First-principles data

## monoclinic hafnium(IV) oxide [P2_1/c], Au_i center, total magnetization (μB): 1 for q = 0, 0 for q = -1
r²SCAN results
remark: one charge is never the lowest (negative U); such values missed their lab check
lattice relaxation energy in charge state 0, starting from the relaxed structure of charge state -1: 1.50 eV
lattice relaxation energy in charge state -1, starting from the relaxed structure of charge state 0: 1.14 eV